compound  symmetry  system  functional  result
intermetallic V2Ir3Zn  P4/mmm  -  DFT-LDA  density of states within about 0.4 eV of the Fermi level 0.853 states/eV per atom
La4Zr3ScBi2Sb2  C2  -  HSEsol  density of states within about 0.4 eV of the Fermi level 1.013 states/eV per atom
IrSn2  Fm-3m  Ge substituting for Sn, 12.5% Ge  hybrid DFT (HSE06)  density of states within about 0.4 eV of the Fermi level 0.385 states/eV per atom
titanium aluminium carbide 312 MAX phase  -  -  HSE03  density of states within about 0.4 eV of the Fermi level 0.254 states/eV per atom
SrAg2GeSi  I4mm  -  hybrid DFT (HSE06)  density of states within about 0.4 eV of the Fermi level 0.266 states/eV per atom
intermetallic TiTaNbRu3  P4mm  -  TM  density of states within about 0.4 eV of the Fermi level 0.719 states/eV per atom
intermetallic LaCuGa  P31m  -  DFT (r2SCAN)  density of states within about 0.4 eV of the Fermi level 0.538 states/eV per atom
YMn2B2  I4/mmm  -  DFT-LDA  density of states within about 0.4 eV of the Fermi level 0.691 states/eV per atom; spin polarisation near the Fermi level 5.38 %; largest spin moment on one atom 1.847 μB